{"compound": "LiGaGe", "space_group": "P63mc", "method": "r2SCAN", "−ε′/ε″ (300 nm)": 0.63, "optical reflectance for 300 nm light [%]": 66, "T_vis (daylight, 10 nm thick film) [%]": 13}
{"compound": "NaAlGe", "space_group": "P4/nmm", "method": "r2SCAN", "−ε′/ε″ (300 nm)": 0.31, "optical reflectance for 300 nm light [%]": 61, "T_vis (daylight, 10 nm thick film) [%]": 34, "reflectance contrast between polarisations at 300 nm [points]": 18}